Computed values

Mo(110), with half a layer of O in threefold hollows (2×1), C atom (bonded to F and 2 C; one of 2 alike) of intact adsorbed hexafluorobutadiene, coverage 0.89 per nm²
functional: r2SCAN ΔSCF on r2SCAN+rVV10 geometries
remark: not checked against measurements; a bond of the surface opens
core-level C 1s binding-energy shift (relative to C bonded to 2 C and F in gaseous C4F6, after adding the adsorbate-free surface's work function): -2.83 eV
initial-state part of the C 1s shift (relative to C bonded to 2 C and F in gaseous C4F6, after adding the adsorbate-free surface's work function): -0.16 eV
final-state (screening) part of the C 1s shift (relative to C bonded to 2 C and F in gaseous C4F6, after adding the adsorbate-free surface's work function): -2.67 eV

gas-phase reaction Si(CH3)3(OCH(CH2N(CH3)2)(CH3)) → CH3N(CH3)CH2CHCH2 + Si(CH3)3(OH)
functional: ωB97M(2)//PBE0-D3(BJ)
remark: not checked against measurements
reaction enthalpy at 298 K: 65.6 kJ/mol

cyclo-CH(Si)CHCHCHCH adsorbed on the Co/Si-terminated CoSi2(110) surface
functional: optB88-vdW//rev-vdW-DF2
remark: the same calculation in rev-vdW-DF2 missed its lab check
formation energy (against SiH4(g), CH4(g) and H2(g)): 4.91 eV

single Ru atom on freestanding pristine monolayer MoSe2 in the 1H phase
functional: r2SCAN+rVV10
remark: this method missed its lab check; a lower state that displaces an atom of the sheet isn't counted
binding energy (at its deepest site, against the free atom, positive if bound): 2.47 eV
energy relative to bulk Ru (at its deepest site): 4.20 eV